Computed values

Task: estimate the r2SCAN result for Mg4Pd15Sb (P4/mmm).
Answer: DOS at the Fermi level (SOC included) 0.76 per eV per atom

Task: estimate the r2SCAN result for Sc2HfN3 (P-3m1).
Answer: DOS at the Fermi level (SOC included) 0.17 per eV per atom and cohesive energy per atom with spin-orbit coupling (SOC) 6.88 eV/atom

Q: What does r2SCAN+rVV10 give for NiRhTe4 (P2/m)?
A: The DOS at the Fermi level (SOC included) is 0.31 per eV per atom.

Task: estimate the r2SCAN+rVV10 result for KBi2 (Fd-3m).
Answer: DOS at the Fermi level (SOC included) 0.35 per eV per atom

Q: What does r2SCAN give for Pt3In2Ga2 (C2/m)?
A: The DOS at the Fermi level (SOC included) is 0.30 per eV per atom.

Task: estimate the r2SCAN result for Be8Os3Ti (P3m1).
Answer: DOS at the Fermi level (SOC included) 0.36 per eV per atom and cohesive energy per atom with spin-orbit coupling (SOC) 5.31 eV/atom

Task: estimate the r2SCAN result for Pt5Rh2 (C2/m).
Answer: DOS at the Fermi level (SOC included) 1.28 per eV per atom and cohesive energy per atom with spin-orbit coupling (SOC) 5.20 eV/atom

Task: estimate the r2SCAN result for Mg2IrB6 (Pbam).
Answer: DOS at the Fermi level (SOC included) 0.04 per eV per atom and cohesive energy per atom with spin-orbit coupling (SOC) 5.53 eV/atom

Task: estimate the r2SCAN+U result for VYb2F8 (P-1).
Answer: DOS at the Fermi level (SOC included) 1.06 per eV per atom

Task: estimate the r2SCAN result for Al8PdIr2 (Immm).
Answer: DOS at the Fermi level (SOC included) 0.24 per eV per atom

Q: What does r2SCAN give for Bi2IrMg8 (C2/m)?
A: The DOS at the Fermi level (SOC included) is 0.33 per eV per atom.

Task: estimate the r2SCAN result for SnPd6Mg5 (Cmmm).
Answer: DOS at the Fermi level (SOC included) 0.36 per eV per atom

Q: What does r2SCAN give for Pt2IrB2 (C2/m)?
A: The DOS at the Fermi level (SOC included) is 0.29 per eV per atom and the cohesive energy per atom with spin-orbit coupling (SOC) is 5.98 eV/atom.

Task: estimate the r2SCAN result for Pt3YSi (P4mm).
Answer: DOS at the Fermi level (SOC included) 0.46 per eV per atom and cohesive energy per atom with spin-orbit coupling (SOC) 5.97 eV/atom

Q: What does r2SCAN give for Pt7MnY2P3 (I-4m2)?
A: The DOS at the Fermi level (SOC included) is 0.36 per eV per atom and the cohesive energy per atom with spin-orbit coupling (SOC) is 5.47 eV/atom.

Q: What does r2SCAN give for Au6TiY (Pmm2)?
A: The DOS at the Fermi level (SOC included) is 0.41 per eV per atom.